Computed values

Task: estimate the r²SCAN+rVV10 result for the reaction O-MoO2Cl* + H2O → O-MoO2(OH)* + HCl (co-reactant's ligand exchange; following O-H* + MoO2Cl2 → O-MoO2Cl* + HCl; the grafted Mo is bonded to two O of the surface) on hydroxylated monoclinic-phase HfO2 (-111), OH site density 2.3 per nm² terminal plus 2.3 per nm² bridging (surface supercell of 1.31 nm²).
Answer: zero-point correction to the activation barrier (from the adsorbed state) -0.11 eV, zero-point correction to the transition-state energy (relative to the separated reactants) 0.00 eV, zero-point correction to the adsorption energy before reaction 0.11 eV and zero-point correction to the reaction energy (from the separated reactants to the separated products) -0.08 eV

Task: estimate the r²SCAN result for Nb substituting for Hf in a Ti3AlC(001)/monoclinic HfO2(001)/Ti3AlC(001) stack (interface 1, 2.2 Å from the electrode's outermost plane, site with 6 O neighbours, 7.5×10¹³ per cm²) (remark: one site in one model; far spins add noise; not checked against measurements).
Answer: formation energy at the electrode's Fermi level (against bcc Nb and hcp Hf) 2.55 eV

Task: estimate the r²SCAN+rVV10 result for initially bare amorphous InGaZnO4, after replacing 6.0 O per nm² by 2 Cl each (1.16 nm² cell) (remark: a rebuilt layer, which a real surface needn't reach; from a provisional projection; one patch of a glass that a learned potential made).
Answer: mean ICOHP of the intact back bonds to O before the modification (surface Zn bonded to 2 Cl of the added atoms) -1.70 eV and mean ICOHP of the intact back bonds to O after the modification (surface Zn bonded to 2 Cl of the added atoms) -1.86 eV

Q: What does r²SCAN on HSE06 geometries give for a pair made of a phosphorus dopant on a silicon site and a nitrogen vacancy in beta-silicon nitride (No. 176) (charge -3, spin 1/2, on the N site with 3 Si at a mean 1.74 Å, about Cs symmetry, nucleus: Si with 4 N at 1.72 to 1.74 Å, 4.52 Å from the atom with the most spin, mean of 2 alike) (remark: its atoms moved far from the named sites; the isotropic part lacks core polarization)?
A: The isotropic ²⁹Si hyperfine coupling a is -17.4 MHz and the axial ²⁹Si hyperfine coupling b (A∥ = a + 2b) is -1.19 MHz.

Q: What does PBEsol + Boltzmann transport give for O deposited randomly on bcc W(110) to an areal density of 15.8 atoms nm⁻² and annealed (configurational average (2 samples), supercell area A = 114 Å²) (remark: the same calculation in r2SCAN missed its lab check)?
A: The diffuseness 1 - p of electron scattering (share of drift momentum lost, 0 if specular) is 0.525, the added resistivity times thickness per surface of a thick film (averaged over current directions) is 7.05 μΩ cm nm, the added resistivity times thickness per surface of a thick film (current along [001]) is 8.97 μΩ cm nm and the added resistivity times thickness per surface of a thick film (current along [1-10]) is 5.12 μΩ cm nm.

Task: estimate the rev-vdW-DF2 result for the elementary step SiH3CH3* → SiH2CH3* + H* on the Si-terminated (011) surface of PtSi (axes b < a < c) (remark: not checked against measurements).
Answer: reaction energy (each species adsorbed separately) -1.36 eV

Task: estimate the harmonic transition-state theory on optB88-vdW//rev-vdW-DF2 result for the reaction Mo((CH3)3CN)2(N(CH3)2)2* → Mo((CH3)3CN)2(CH3NCH2)(N(CH3)2)* + H* on Mo(110) precovered with 24.0 B per nm² (A = 1.75 nm²) (remark: the same calculation in rev-vdW-DF2 missed its lab check on clean surfaces' barriers; the barrier may be too high, as the path starts above the reactants' lowest state; the search may have missed a lower arrangement of the layer).
Answer: log10 of the forward rate constant in s⁻¹ (200 °C) -4.8, log10 of the forward rate constant in s⁻¹ (300 °C) -1.7, log10 of the forward rate constant in s⁻¹ (400 °C) 0.5, log10 of the backward rate constant in s⁻¹ (300 °C, per site at unit coverages) -2.7 and log10 of the reaction probability per collision from the gas (300 °C) 0.0

Task: estimate the rev-vdW-DF2//r²SCAN+rVV10 result for the reaction Si2H6(g) → Si2H5* + H* (dissociative adsorption; Si2H5 goes to the Ge atom and H to the Si atom) at the two atoms of one dimer (bare Si and bare Ge) on clean Si(001)-2×1 (2.36 nm² cell) (remark: r2SCAN+rVV10 missed its lab check on barriers).
Answer: activation barrier (from the adsorbed state) 0.42 eV, transition-state energy (relative to the separated reactants) -0.23 eV, reverse barrier 1.70 eV and overall barrier (largest rise from any state to a later one) 0.42 eV

Q: What does RPBE//rev-vdW-DF2 give for the reaction Al(C2H5)(Cp)* → Al(Cp)* + C2H5* on Al/Rh-terminated RhAl(110) (remark: this method puts whole depositions too far uphill)?
A: The reaction energy (each species adsorbed separately) is -0.26 eV.

Q: What does r²SCAN-D4/SMD//B3LYP-D4 give for Si–Si acid hydrolysis of Si(SiH3)F2-SiH3 (silicon cluster model, aqueous, with H3O⁺) (with 3 extra water molecules treated explicitly, 1 mol L⁻¹ etchant, direct pathway involving no adduct) (remark: this method missed its lab check; probably too high, as the hydronium must stay beside the bond)?
A: The Gibbs energy of the reactant complex relative to the separated reactants (25 °C) is 36.8 kJ/mol, the Gibbs energy of the transition state relative to the separated reactants (Si-O forms, Si-Si breaks and H transfer, 25 °C) is 146.8 kJ/mol and the Gibbs energy of the product complex relative to the separated reactants (25 °C) is -72.2 kJ/mol.

Q: What does r²SCAN give for CoPdP (No. 129) (r2SCAN-relaxed structure)?
A: The ballistic conductance per area (across the (001) plane) is 0.224 ×10¹⁵ S/m², the ballistic conductance per area (across the (100) plane) is 0.234 ×10¹⁵ S/m², the ballistic conductance per area (across the (110) plane) is 0.224 ×10¹⁵ S/m², the ballistic conductance per area (across the (101) plane) is 0.235 ×10¹⁵ S/m² and the ballistic conductance per area (across the (111) plane) is 0.224 ×10¹⁵ S/m².

Task: estimate the LDA result for wurtzite-type Al0.67Sc0.33N substituted with beryllium on 6.25% of the cation sites and compensating nitrogen vacancies on 2.08% of the nitrogen sites (0 GPa, Al29Sc16Be3N47 quasirandom supercell, single configuration) (remark: the same calculation in r2SCAN+rVV10 missed its lab check).
Answer: optical permittivity perpendicular to c 5.44 and optical permittivity along c 5.78

Q: What does r²SCAN-D4/SMD//B3LYP-D4 give for Si–Si bond breaking by F⁻ attack on Si(SiH3)(OH)2-SiH3 in water (cluster model for Si) (3 additional explicit water molecules, 1 M etchant, associative mechanism) (remark: this method missed its lab check)?
A: The Gibbs energy of the product complex relative to the separated reactants (25 °C) is -88.6 kJ/mol.

Q: What does optB88-vdW on rev-vdW-DF2 geometries give for an ordered monolayer of the carboxylic acid C9H18O2 (R-COOH → RCOO* + ½ H2, R = octyl) on clean Co(0001) single-crystal surface (packing density 4.76 molecules/nm², 1 per supercell) (remark: not checked against measurements; uncertain by about 0.2 μB)?
A: The change in the ferromagnetic slab's spin moment on coating is -0.1 μB per molecule.

Q: What does r²SCAN molecular dynamics give for the recoil ejection of AlF from the surface of fluorinated α-Al2O3(1-102), with 8.2 terminal F and 8.2 bridging F per nm² (kick along the outward normal to the group AlF as a whole with ligands that it shared with its neighbours, which has 5 Al-O and 2 F-Al bonds to the surface and whose Al lies 3.19 Å below the highest atom, 1.22 nm² cell at 0 K) (remark: not checked against measurements)?
A: The outward kinetic energy left to the AlF3 once it has escaped (estimated after a recoil of 21.16 eV) is 0.85 eV.

Q: What does harmonic transition-state theory on RPBE//rev-vdW-DF2 give for the reaction Ir(CH2CHCH2)3* + H* → Ir(CH2CHCH2)2* + CH3CHCH2* on Al/Ir-terminated IrAl(110) (remark: only an estimate, as no saddle converged)?
A: The log10 of the forward rate constant in s⁻¹ (200 °C, per site at unit coverages) is 3.0, the log10 of the forward rate constant in s⁻¹ (300 °C, per site at unit coverages) is 4.8 and the log10 of the forward rate constant in s⁻¹ (400 °C, per site at unit coverages) is 6.0.

Q: What does PBEsol give for a phosphorus dopant on a nitrogen site in aluminum nitride (q = +1, 1 unpaired spin) (remark: sensitive to a small gap between the defect's levels)?
A: The on-site force constant of P (softest direction) is 12.4 eV/Å², the on-site force constant of P (intermediate direction) is 16.2 eV/Å² and the on-site force constant of P (stiffest direction) is 17.0 eV/Å².

Q: What does rev-vdW-DF2 give for ZnI adsorbed on Cu(111) (remark: this method missed its lab check; some starts fell apart, so it may be short-lived)?
A: The formation energy (against Zn(s), HI(g) and H2(g)) is -1.53 eV.

Q: What does r²SCAN give for P42/nmc tetragonal HfO2 containing 6.25% silicon on the metal sites (polar-phase (111) in-plane lattice, ε_∥ = +3%, this phase in its lowest-energy epitaxial orientation, single quasirandom Hf30Si2O64 supercell) (remark: the same calculation in r2SCAN+rVV10 missed its lab check; the tetragonal cell is distorted, and is tetragonal only on average)?
A: The mean static permittivity (at fixed strain) is 26.6, the static permittivity normal to the film (at fixed strain, with its fourfold axis at about 55° to the film's normal) is 22.5, the lowest principal static permittivity (at fixed strain) is 19.9, the middle principal static permittivity (at fixed strain) is 25.3 and the highest principal static permittivity (at fixed strain) is 34.7.

Task: estimate the HISS result for an O vacancy near the interface of amorphous Al2O3 on amorphous InGaZnO4 (5.1 Å into the amorphous Al2O3 from interface 2, at a site bonded to 3 Al) (remark: one site in one model; includes a wider rearrangement of the stack; not converged with the cell's size; a lower structure may be missing; the same calculation in HSE06 missed its lab check).
Answer: effective correlation energy U (charge +1) -1.73 eV

Task: estimate the RPBE on r²SCAN geometries result for one impact of a neutral 5 eV H atom on amorphous SiO2 surface with a free OH density of 1.4 nm⁻² (incident along the normal, aimed at a point 0.1 Å from the highest Si atom, on a line that passes 1.28 Å from O at the top and 1.96 Å from H 0.1 Å above the top, slab at 0 K, at the moment of the greatest force on the projectile) (remark: not checked against measurements; one trajectory, not a mean; a learned potential made the glass).
Answer: potential energy (relative to the slab at rest and the projectile far away) 4.56 eV

Q: What does HSE06-D3(BJ)//r²SCAN+rVV10 with a CCSD(T) cluster correction give for the etch step (*Si)2CF2 + HF(g) → (*Si)CHF2 + *SiF (HF breaking the C-Si back bond; once the site has reacted with 1 F2; C in place of the reacting Si atom) on dimerized Si(100)-(2×1) with one terminal Si-F bond per dimer atom (in-plane cell area of 1.18 nm²) (remark: not checked against measurements)?
A: The adsorption energy before reaction (negative if bound) is -0.23 eV and the reaction energy (from the separated reactants to the product) is -1.17 eV.

Q: What does rev-vdW-DF2 give for cyclo[CCCH2CH2CCCH2CH] adsorbed on Rh(211)?
A: The net Bader charge on the adsorbate is -0.64 e, the work function change on adsorption (one adsorbate per 1.07 nm²) is -0.66 eV and the highest harmonic wavenumber of the adsorbate is 2984 cm-1.

Task: estimate the RPBE result for a Si dangling bond (three Si back bonds) near the interface of HfO2/SiO2/Si(001) (0.6 Å into the Si from interface 4, the lower (001) face of Si against SiO2, total charge 0, reaction: Si• + NH3 → Si-NH2 + H) (remark: one path at one site in one model; the released atom ends up bonded, not free; the bonds that change differ from those named; not checked against measurements).
Answer: forward barrier 1.37 eV